Computed values

| Formula | Symmetry | System | Theory | Remark | Result |
|---|---|---|---|---|---|
| perovskite-phase SrTiO3 with 2 gallium substituted for titanium and 1 oxygen vacancy for every 8 formula units | - | lowest arrangement found, stress-free, space group Pm, pseudocubic axes a ≤ b ≤ c | DFT-PBEsol | not checked against measurements; its symmetry isn't settled; omits the quantum motion that keeps real SrTiO3 non-polar; includes local shifts around the defects | mean Ti polar displacement along the a axis 0.027 Å; mean Ti polar displacement along the b axis 0.001 Å; average c-axis polar displacement of titanium atoms 0.000 Å |
| reaction Rh(acac)(cod)* → Rh(acac)* + cod* on Rh(211) precovered with 11.2 H per nm² | - | 1.78 nm² cell, acac: acetylacetonate, cod: 1,5-cyclooctadiene | harmonic transition-state theory on r2SCAN+rVV10//rev-vdW-DF2 | the same calculation in rev-vdW-DF2 missed its lab check on clean surfaces' barriers; a lower path may have been missed; only an estimate, as no saddle converged; the slab's lower magnetic state isn't used; may be too fast, as any rise to the separated fragments isn't counted | log10 of the forward rate constant in s⁻¹ at 200 °C 3.4; log10 of the forward rate constant in s⁻¹ at 300 °C 5.1; log10 of the forward rate constant in s⁻¹ at 400 °C 6.3; log10 of the reactive sticking probability at 300 °C, assuming no blocking by the layer 0.0 |
| O vacancy near the amorphous HfO2/amorphous InGa3Zn2O8 interface | - | 2.0 Å into the amorphous HfO2 from interface 1, at a site bonded to 3 Hf + 1 Zn | DFT-HSE06 | one site in one model; one charge is only metastable; includes a wider rearrangement of the stack; a lower structure may be missing; this method missed its lab check; includes rebonding | ΔQ (+2/0) 20.9 amu^½ Å |
| Ba5Al5Pb | P-6m2 | r2SCAN structure | r2SCAN with spin–orbit coupling + Boltzmann transport with a constant mean free path | not checked against measurements | Δρ⊥/ρ0 (orbital, averaged over three axes, Bλ = 100 T·nm) 1.4 %; Δρ⊥/ρ0 (orbital, averaged over three axes, Bλ = 1000 T·nm) 33 %; longitudinal orbital MR ratio [ρ(B) − ρ(0)]/ρ(0) at Bℓ = 100 T nm, three-axis mean 0.35 %; longitudinal orbital MR ratio [ρ(B) − ρ(0)]/ρ(0) at Bℓ = 1000 T nm, three-axis mean 5.7 % |
| the gas-phase dissociation BH3(SMe2)⁺ → BH3⁺ + Me2S | - | - | ωB97M-V//ωB97X-D3(BJ) | not checked against measurements | E_diss at 0 K 3.82 eV |
| 4-layer stack of H-MoTe2 in AbA BcB CbC BcB stacking | - | sites lettered from the bottom, anions in capitals | rev-vdW-DF2 | not checked against measurements | in-plane lattice parameter a constrained to the monolayer value 3.523 Å; interlayer E_bind (per interface) 23.64 meV Å⁻²; electrostatic potential difference (vacuum above minus vacuum below) -58.7 mV; vertical electric polarisation P_2D (upwards taken as positive) -0.520 pC/m |
| silicon | - | defect pair of a Si vacancy and Te on a lattice site, net spin 2 μB at charge 0 and 1 μB at charge -1 | DFT-HSE06 | the spin is unsure; such energies were too low in their lab check | vertical optical ionization energy, electron to the conduction band, initial charge state -1 0.39 eV; vertical emission energy for radiative hole capture at charge state -1 0.75 eV; vertical valence-band-to-defect transition energy, initial charge 0 1.11 eV |
| a-Ta2O5 slab with 4.7 surface OH per nm² | - | reaction AcOH* → AcOH at a full inhibitor layer of acetic acid (bound by AcOH + OH* → C2H3O2* + H2O; 3.9 per nm²), 1.27 nm² cell | transition-state theory on optB88-vdW//r2SCAN+rVV10 | r2SCAN+rVV10 missed its lab check on layers' densities and losses; an unconfirmed saddle; one patch of a glass that a learned potential made; the loss may only thin the layer; the saddle may be that of another motion; the slab has a lower form; with estimated vibrations | log10 of the net rate per site in s⁻¹ at 150 °C, ignoring competing reactions 2.1; log10 of the net rate per site in s⁻¹ at 250 °C, ignoring competing reactions 4.3; log10 of the net rate per site in s⁻¹ at 350 °C, ignoring competing reactions 5.7; log10 of the net rate per site in s⁻¹ at 450 °C, ignoring competing reactions 6.8 |
| 2H-WS2 (P63/mmc) containing 2.3×10²¹ cm⁻³ substitutional N_S defects (6.25% of S sites) | - | bulk layered crystal, periodic array of neutral dopants, at the undoped r2SCAN+rVV10 lattice, no spin-orbit coupling | LAK on r2SCAN+rVV10 geometries | not checked against measurements; its carriers are neither clearly free nor bound | ΔEC on doping, lowest sublevel of the split edge 0.071 eV; fraction of conduction-band-edge spectral weight in the lowest of the split levels 38 %; shift with doping of the next-to-lowest level of the split conduction band minimum (CBM) 0.210 eV; spectral weight of the second-lowest level of the split conduction band edge 22 %; energy shift upon doping of the third-lowest level of the split conduction band minimum 0.279 eV; spectral weight of the third-lowest level into which the conduction band edge splits 22 % |
| interstitial O in amorphous In-Ga-Zn-O with an In:Ga:Zn atomic ratio of 4:1:1 | - | at a site where it rests at charge 0 as a peroxide ion, with O bonded to In at 2.16 Å, In at 2.18 Å, and O bonded to Zn at 2.07 Å, In at 2.32 Å, In at 2.40 Å | DFT-HSE06 | a learned potential made the glass; not checked against measurements, and a related check on crystals missed; a single hole may be bound too weakly; one site in one model | E_CBM - E(-/0) 0.49 eV; E_CBM - E(2-/-) 1.34 eV; E(-/0) - E_VBM 1.87 eV; E(2-/-) - E_VBM 1.02 eV |
| H-terminated Si(001)-(2×1) with a subsurface Ge neighbour (one atom, just below the reaction site) | - | reaction SiH2(g) + H* → SiH3* (insertion in a surface bond) at a surface Si atom, 2.36 nm² cell | r2SCAN+rVV10 | not checked against measurements; a structure isn't fully relaxed | reaction energy ΔE, separated reactants → product -2.98 eV |
| dissociative electron attachment to gas-phase AsH2 yielding H⁻ and AsH | - | - | ωB97M-V//ωB97X-D3(BJ) | not checked against measurements | thermodynamic threshold (T = 0 K) 2.17 eV |
| dissociation of adsorbed CH3 into adsorbed CH2 and an adsorbed H atom on Al-terminated γ-TiAl(110) | - | - | rev-vdW-DF2 | this method missed its lab check | Ea from the adsorbed reactant 0.91 eV |
| unpassivated germanium (100) in the p(2×2) tilted-dimer structure | - | O atom (bonded to C, and to Ge of the surface) of intact adsorbed HCOOH, coverage 0.78 per nm² | r2SCAN+rVV10 | - | O–C bond length 1.23 Å; bond length between adsorbate O and surface Ge 2.09 Å; vertical offset Δz from the highest non-H atom of the pre-adsorption surface 1.2 Å |
| P21/c monoclinic phase of Hf0.5Zr0.5O2 with Si dopants occupying 6.25% of cation sites | - | clamped to the polar phase's (111) plane at +2% biaxial strain, in its own lowest orientation, one quasi-random Hf15Zr15Si2O64 cell | DFT (LDA) | not checked against measurements | shortest cell edge in the pseudocubic setting 4.903 Å; intermediate pseudo-cubic cell parameter 5.088 Å; maximum pseudocubic lattice parameter 5.223 Å |
| wurtzite GaN | P63mc | interstitial H, charge -1, no free-carrier scattering, 1e20 defects/cm³ | HSE06 (partly with r2SCAN force constants) + T-matrix and Boltzmann transport | the same calculation in r2SCAN missed its lab check on dopants that give free carriers; the defect's scattering is probably a little low | lattice thermal conductivity perpendicular to the c axis at 300 K 158 W/(m K); κL ∥ c at 300 K 160 W/(m K) |
| the gas-phase dissociative ionization e⁻ + Mn(MeCp)(CO)3 → Mn(CO)3 + MeCp⁺ + 2 e⁻ | - | - | ωB97M-V//ωB97X-D3(BJ) | the double hybrid and the other functionals disagree; a ground state's spin is unsure | thermodynamic threshold (T = 0 K) 12.64 eV |
| gas-phase dissociative ionization e⁻ + Me2SO2 → CH3SO2⁺ + CH3 + 2 e⁻ | - | parent molecule: dimethyl sulfone | B2GP-PLYP-D3(BJ)//ωB97X-D3(BJ) | not checked against measurements | thermodynamic threshold (T = 0 K) 11.64 eV |
| am-InGaZnO4 | - | O atom (bonded to 3 In and 1 Ga; 2.56 Å from the defect) at interstitial H (charge -1; as H on metal; nearest metals In at 1.8 Å, In at 1.8 Å, Ga at 2.7 Å, Ga at 3.1 Å and In at 3.2 Å) | HSE06 on r2SCAN geometries | such values missed their lab check; a learned potential made the glass; usually not the lowest form at this charge; the sign means little, as η is near 1 | nuclear quadrupole coupling constant C_Q of ¹⁷O -2.86 MHz |
| one adsorbed Ru atom on an Mo(110) substrate | - | unreacted with the surface | DFT-PBEsol | the same calculation in r2SCAN+rVV10 missed its lab check | energy released on adsorbing a free atom from vacuum (positive if exothermic) 7.20 eV |
| amorphous mixed oxide of indium, gallium and zinc in the atomic proportions 1:3:2 | - | Zn atom (bonded to 4 O at 1.87 to 2.17 Å), defect-free, quenched sample 3 | HSE06 on r2SCAN geometries | such values missed their lab check; a learned potential made the glass | QCC C_Q for Zn-67 29.0 MHz |
| CH3C(CH2)(CH3)N* fragmentation step giving CH3C(CH3)N* + CH2* on an W(110) slab | - | - | rev-vdW-DF2 | not checked against measurements | reaction energy with each species adsorbed separately -0.38 eV |
| technetium–tellurium neutral-atom pair in isolation | - | lowest electronic state found, head-on collision, by centre-of-mass energy | scalar-relativistic PBE0 | not checked against measurements | distance of closest approach at 1000 eV 0.709 Å; distance of closest approach at 3000 eV 0.510 Å |
| amorphous AlN | - | reaction Al-N + H2 → Al-H + H-N of one molecule with one Al-N bond, at one 2.06 Å bond picked as typical, with the attacked Al bonded to 4 N, and the leaving N to 5 Al at angles of 90°, 96°, 110° and 154° to the bond | PBE0-D3(BJ) on r2SCAN+rVV10 geometries | the same calculation in r2SCAN+rVV10 missed its lab check on reaction energies; a learned potential made the glass; other bonds change too; the search is unsure in glasses with a metal; the molecule falls apart with no barrier; includes a lasting rearrangement of the glass | net reaction energy E_rxn (reference: molecule in vacuum and empty glass matrix, negative values favorable) 1.11 eV |
| HfO2/SiO2/Si0.75Ge0.25(001) (channel strained to Si) | - | Si atom (bonded to 2 Si at 2.39 to 2.45 Å and 1 Ge at 2.46 Å; 0.0 Å from the defect's centre; 0.1 Å into the Si0.75Ge0.25 from the Si0.75Ge0.25/SiO2 interface at the channel's upper face) at a Si dangling bond (backed by two Si and one Ge) (charge -1; 0.1 Å into the Si0.75Ge0.25 from the Si0.75Ge0.25/SiO2 interface at the channel's upper face) in a stack | PBEsol ΔSCF on HSE06 geometries | atoms' shifts narrowly missed their lab check; one small model of the interface; the alloy is an ordered stand-in; the frozen core made Si's shifts 12% too large in test molecules | Si 2p binding energy minus its average over interior sites of the Si0.75Ge0.25 without the defect -0.99 eV; initial-state term of the Si 2p XPS chemical shift, measured from the mean peak position within the Si0.75Ge0.25 layer of the defect-free model -0.97 eV; Si 2p final-state shift vs. the average peak position in the interior of the pristine Si0.75Ge0.25 -0.02 eV |
| slab model of the orthorhombic Pca21 ZrO2 (011) surface (free-standing, 10 cation layers) | - | polar axis c, bare, faces named by its polarization as cut | r2SCAN on r2SCAN+rVV10 geometries | not checked against measurements; the film left that phase as it relaxed, and what it became depends on the search | surface excess energy per unit area relative to the parent crystal, averaged over both sides 1.339 J/m^2; energy with respect to the bulk monoclinic (P21/c) phase 366.3 meV per cation; vacuum level of the positively polarized surface relative to the negatively polarized surface 0.00 eV |
| rutile germania | #136 | interstitial C (C_{i}) diffusion, path: the lowest for long-range travel along one line, charge +4 | DFT-PBEsol | not checked against measurements | migration energy barrier 1.19 eV; activation volume for migration (positive when the barrier increases with pressure) 0.4 Å3; rate of change of the diffusion barrier with equibiaxial tensile strain in the (001) plane 145 meV/%; min. dE_m/dε over orientations (uniaxial stress ∥ [100], tensile ε > 0) 1 meV/%; highest change in migration barrier per unit tensile strain over all orientations, uniaxial stress along [100] 71 meV/% |
| HfF4 (100) | - | reaction Hf* + 4 F* + CH3COOH(g) → Hf vacancy + HfF3(CH3COO)(g) + HF(g) at a top Hf atom (originally bonded to 6 F), 1.52 nm² cell | HSE06-D3(BJ)//r2SCAN+rVV10 | r2SCAN+rVV10 missed its lab check on which materials etch | net reaction energy per atom removed 3.29 eV |
| sodium–manganese neutral-atom pair in isolation | - | lowest electronic state found, relative to the separate atoms | scalar-relativistic MP2 | not checked against measurements | E_int at R = 0.45 Å 776.4 eV; E_int at R = 0.5 Å 561.8 eV; E_int at R = 0.6 Å 318.5 eV; E_int at R = 0.7 Å 197.7 eV; E_int at R = 0.8 Å 129.5 eV; E_int at R = 0.9 Å 85.40 eV |
| amorphous mixed oxide of indium, gallium and zinc in the atomic proportions 3:1:1 | - | Ga atom (bonded to 4 O; 3.40 Å from the defect) at interstitial H (charge +1; as a hydroxyl; nearest metals Ga at 2.6 Å, In at 2.6 Å, In at 2.6 Å, In at 3.0 Å and Zn at 3.2 Å) | HSE06 on r2SCAN geometries | such values missed their lab check; a learned potential made the glass | ⁷¹Ga QCC (C_Q) 26.3 MHz |
| a-In-Zn-O (cation ratio In:Zn = 1:3) | - | O atom (bonded to 3 In and 1 Zn; 2.91 Å from the defect) at an O vacancy holding two H (charge 0; as two H on metals; the missing O was bonded to 1 In and 3 Zn; nearest metals Zn at 1.9 Å, Zn at 2.1 Å, Zn at 2.2 Å, In at 2.3 Å and Zn at 3.0 Å) | DFT-r2SCAN | not checked against measurements; a learned potential made the glass; with the core hole its sign may differ | ΔEB(O 1s, initial state) with respect to the pristine-film O average 0.06 eV; initial-state contribution to the O 1s binding energy shift, referenced to the same atom with no defect present 0.01 eV |
| Sc-substituted wurtzite AlN (25% cation-site substitution) | - | (0001) film at -3% biaxial strain, one quasi-random Al36Sc12N48 cell | DFT-PBEsol | not checked against measurements | ε11^S (static, ⊥ c) 9.32; ε33^S (static) 11.24 |